[PET-MAD-S 1.6 (machine-learned potential)] Li2CsSb (space group No. 59): lowest zone-center optical phonon frequency (negative if imaginary) = 38.21 cm-1
[PBEsol] RhNb (space group No. 123), (101) facet, 6.8 Å thick: E_vac − EF = 4.7 eV
[mTASK] BeH2 (beryllium dihydride) (space group No. 122), (110) facet, 11.1 Å thick: conduction band minimum below the vacuum level = 0.6 eV
[BEEF-vdW] CGe3 (space group No. 59): formation energy from the elements = 0.4 eV atom⁻¹
[HSE06] Sc3BSn (space group No. 221): calculated occupied-unoccupied gap = 0.000 eV
[r²SCAN] Sn4SSe7, Cl_Se defect (site 7 of 7) in a sheet, 1 out of 21 (remark: doubtful): E_vac − EF = 5.1 eV
[HISS+SOC] ZnAgYLa (space group No. 99), (110) facet, 5.1 Å thick: E_vac − EF = 3.0 eV
[HSE06] CrCoP2 (space group No. 11): N(E) within ~0.2 eV of EF = 0.367 states/eV per atom
[r²SCAN] InCuAg2Se4 (space group No. 121), (100) facet, 10.7 Å thick: N(E) within ~0.2 eV of EF = 0.498 states/eV per atom
[r²SCAN] Ir3La2MgGe4 (space group No. 21), Ga_Ge defect (site 1 of 3), 1 out of 12: N(E) within ~0.4 eV of EF = 0.557 states/eV per atom
[HSE06] Sc8C3O (space group No. 166), In_Sc defect (next to 3 C), 1 out of 16: N(E) within ~0.4 eV of EF = 0.473 states/eV per atom
[PBEsol] Sr4Te3S (space group No. 221): volumetric mass density = 4.668 g/cc, average nearest-neighbor distance = 3.241 Å, lattice parameter a = 6.481 Å, average distance d_avg from Te to the 6 nearest atoms = 3.241 Å, average distance d_avg from S to the 6 nearest atoms = 3.241 Å
[HSE06] Zn2CdRb2S4 (space group No. 12), (010) facet, 3.9 Å thick: average nearest-neighbor distance = 2.480 Å, film thickness (nucleus to nucleus) = 3.962 Å, separation of the closest pair of atoms = 2.237 Å
[M11] Zr3SiO8 (space group No. 121), neutral V_Zr defect (8-fold site), 24 atoms per supercell (remark: doubtful: the moment doesn't fit the electron count, so bands are partly filled on this k-mesh): calculated maximum gap around the Fermi energy = 4.547 eV, calculated occupied-unoccupied gap = 0.000 eV, net μ_spin per cell = 2.75 Bohr magnetons, maximum spin magnetic moment on a single atom = 0.434 Bohr magnetons
[PET-OMat-S (machine-learned potential)] La4SbSe2S (space group No. 74): G_VRH = 30.09 GPa, Hill-averaged Young's modulus = 78.08 GPa, polycrystalline Poisson's ratio ν (Hill average) = 0.297, isotropic aggregate VP = 4.128 km s⁻¹, transverse acoustic velocity vT in polycrystalline form = 2.217 km s⁻¹, Debye temperature ΘD from the average sound velocity = 238.8 K
[PET-MAD-S 1.6 (machine-learned potential)] Ga2Ni9Mo (space group No. 123), neutral V_Ga defect, 48-atom supercell, referenced to the pure elements: ΔEf = 3.1 eV
[r²SCAN] VTaO5 (space group No. 62), H_O defect (site 1 of 4), 1 out of 20: energy of substitution = 4.5 eV
[optPBE-vdW] CuI (cuprous iodide), neutral I_Cu defect in a sheet, 36-atom host supercell, I-rich regime (remark: doubtful: it includes the strain energy of another functional's geometry): ΔEf = -0.4 eV
[BEEF-vdW] Ga2InPt3La3 (space group No. 38): formation energy from the elements = -1.0 eV atom⁻¹
[PBEsol] Hf3Y5As8 (space group No. 166), Ge_As defect (next to 3 Hf and 3 Y), 1 out of 16: energy of substitution = 0.9 eV
[mBEEF] majindeite (Mo3Mg2O8), Sr_Mo defect, 1 out of 6 (remark: doubtful: the reference from which the result counts may be unsound): energy of substitution = 1.1 eV
[PBEsol] AlNaSi (space group No. 129): N(E) within ~0.4 eV of EF = 0.155 states/eV per atom
[PBEsol] Ga2Se5 (space group No. 87): volume per atom = 24 A^3/atom
[MGGAC] InCuAgSc (space group No. 216), (110) facet, 13.8 Å thick: N(E) within ~0.2 eV of EF = 0.501 states/eV per atom
[PBEsol] Zn2Mg2S3Se (space group No. 6), neutral V_Mg defect (next to 4 S), 32-atom supercell, referenced to the pure elements: ΔEf = 5.8 eV
[vdW-DF3-opt2] AlSiO3 (space group No. 162), (10-10) facet, 12.3 Å thick (remark: doubtful: it includes the strain energy of another functional's geometry): surface energy per unit area = 1.6 J/m²
[vdW-DF-C09] SnPd2Pt2, (100) film, thickness ≈ 9 Å, indexed as {100} in the underlying tetragonal cell, Ni substituted for the outermost Pd: net magnetization = 0.1 μB/atom
[LDA] Cr4Mo3V2 (space group No. 164): N(E) within ~0.2 eV of EF = 0.537 states/eV per atom
[PBEsol] Pd2LaSrAs2 (space group No. 164), K_Sr defect, 1 out of 4: energy of substitution = 2.0 eV
[mBEEF] Al5P3As2 (space group No. 8), (010) facet, 3.9 Å thick: conduction band minimum below the vacuum level = 3.7 eV
[r²SCAN] In3Rh2Ir (space group No. 65), (010) facet, 19.7 Å thick: surface energy per unit area = 1.4 J/m²
[r²SCAN] TaSi2C3 (space group No. 36), (110) facet, 14.8 Å thick: E_vac − EF = 3.5 eV